Simulation summary

1. rock-salt VC [Fm-3m], +2% biaxial strain in the (001) plane, other dimensions held: PBEsol density of states within about 0.2 eV of the Fermi level 0.576 states/eV per atom, mean Fermi velocity 4.609 10⁵ m/s, energy relative to the unstrained cell 16.78 meV/atom, mean in-plane stress, positive in tension 14.91 GPa
2. InGa5P3As3 [Cm], -2.25% biaxial strain in the (001) plane, other dimensions held: PBEsol hole mass (harmonic mean over directions) 0.186 m_e, energy relative to the unstrained cell 13.29 meV/atom, mean in-plane stress, positive in tension -4.333 GPa
3. Ti<sub>2</sub>N<sub>2</sub>O [Cmc2<sub>1</sub>]: PBEsol (remark: doubtful) hole mass (harmonic mean over directions) 2.011 m_e
4. ordered Sn<sub>0.4</sub>Ge<sub>0.6</sub>Se<sub>0.6</sub>Te<sub>0.4</sub> [R3m], uniaxial strain ε = +1.2% along [010]: PET-OMAD-S (machine-learned potential) energy relative to the unstrained cell 0.481 meV/atom, uniaxial stress, positive in tension 0.501 GPa
5. Mo6Co6C [Fd-3m]: PBE volume 12.3 Å³/atom
6. ordered PbS<sub>0.2</sub>Te<sub>0.8</sub> [C2/m]: MACE-MPA-0 (machine-learned potential) bulk modulus 39 GPa
7. Ge-III: r2SCAN computed smallest direct gap 0.740 eV
8. BiInSe<sub>3</sub>, atomically thin sheet: PBEsol+D3 (remark: doubtful) ionization potential 5.68 eV
9. MnZnTe<sub>2</sub> [R3m]: LDA (remark: not the ground state) magnetic moment 1.18 μB/atom
10. SbAgF<sub>4</sub> [R-3m]: SevenNet-0 (machine-learned potential) shear modulus (Hill average) 17.69 GPa, Young's modulus (Hill average) 48.58 GPa, elastic constant C11 103.1 GPa, elastic constant C12 63.83 GPa, elastic constant C13 45.33 GPa, elastic constant C33 75.52 GPa
11. InScO<sub>3</sub> [P3m1]: PBEsol (remark: doubtful) hole mass (harmonic mean over directions) 1.290 m_e
12. cubic ZrO<sub>2</sub> [Fm-3m]: PBE electron effective mass 0.83 m_e